PBEsol gives the (010) surface of Na2Au2TeSe (Amm2) (9.3 Å film) an ionization potential (IP) of 5.20 eV. EAM (force field) gives the (010) surface of TaWMo (Fmm2) (4.5 Å film) a surface energy of 2.24 J m-2. r2SCAN predicts that the ordered GeSe0.5Te0.5(010) surface (Cm, No. 8) (film thickness 10.1 Å) has a calculated direct gap Eg,dir of 1.164 eV. PBE predicts that a neutral missing Si atom (VSi) in ordered Sn0.5Si0.5C (P-4m2, No. 115) (periodic cell with 32 atoms) has a calculated largest spacing between adjacent energy levels near the Fermi level of 0.839 eV and a calculated HOMO-LUMO gap of 0.000 eV. PBE gives the B2 CoFe(110) surface (Pm-3m, No. 221) (film thickness 4.0 Å) a spin polarization near the Fermi level of -60.14 % and a largest on-site spin moment of 2.842 μB. LDA predicts that a two-dimensional crystal of vanadium diselenide (P-3m1, No. 164) (1L) has a magnetic moment of 0.00 Bohr magnetons per atom. PBEsol gives the PtPdGeSi(100) surface (Pmn21, No. 31) (film thickness 7.2 Å) a ⟨dNN⟩ of 2.401 Å, a height difference between the highest and lowest nuclei in the film of 5.496 Å and a shortest interatomic distance of 2.331 Å. PW91 gives the ferroelectric orthorhombic hafnium oxide(100) surface (film thickness 7.9 Å) an ionization potential (IP) of 7.00 eV. revTPSS gives the rock-salt lead selenide(110) surface (film thickness 4.4 Å) an electron affinity (EA) of 3.13 eV. Experimentally, PbSe (Fm-3m) has an electron affinity of 4.2 eV. PBE+D3(BJ) predicts that ordered Bi2S1.5Te1.5 (P-1, No. 2) has a lattice parameter a of 4.200 Å, a lattice constant b of 7.278 Å and a unit-cell edge length c of 10.00 Å. MACE-MPA-0 (machine-learned potential) predicts that a Nb-for-Hf substitution (NbHf) (site 2 of 2) in ordered Hf0.75Zr0.25C (R-3m, No. 166) (1 out of 12) has a substitutional energy of 0.87 eV. PBE+D3(BJ) predicts that the (100) surface of Mg3SSe2 (I-4m2) (8.3 Å film) has an ionization potential (IP) of 6.33 eV. LDA predicts that the tetragonal thallium indium diselenide(101) surface (film thickness 7.8 Å) (remark: doubtful: it includes the strain energy of another functional's geometry) has a surface energy of 0.62 J m-2. HSE06 predicts that Ti2N2O (Cmc21, No. 36) has a calculated direct gap Eg,dir of 3.287 eV. MACE-MPA-0+D3(BJ) (machine-learned potential) predicts that the CaCdGeP2(11-20) surface (P63mc, No. 186) (film thickness 4.0 Å) has a surface energy of 0.77 J m-2. PBEsol gives MnZrO3 (R-3) a largest on-site spin moment of 4.000 μB.